With DFT-PBEsol, we obtain for a (11-20) slab of ζ-Nb4C3 (4.7 Å slab) a mean nearest-neighbour distance of 2.065 Å, a vertical distance between the film's topmost and bottommost nuclei of 3.191 Å and a shortest interatomic distance of 1.991 Å.

Calculations on a (100) slab of tetragonal Nb3B2 in P4/mbm, No. 127 (6.2 Å slab) with DFT-PBEsol yield a mean nearest-neighbour distance of 2.125 Å, a vertical distance between the film's topmost and bottommost nuclei of 4.891 Å and a shortest interatomic distance of 1.756 Å.

With DFT (LDA), we obtain for a (010) slab of orthorhombic In2GaP2As in Imm2, No. 44 (12.2 Å slab) a mean nearest-neighbour distance of 2.417 Å, a vertical distance between the film's topmost and bottommost nuclei of 10.42 Å and a shortest interatomic distance of 2.341 Å.

With PBE+D3(BJ), we obtain for a two-dimensional (2D) nanosheet of monoclinic Zr2S2SeTe in Pm, No. 6 (layer count 2) a mean nearest-neighbour distance of 2.629 Å, a z_max − z_min of the atomic positions of 9.471 Å and a mean layer spacing of 6.139 Å.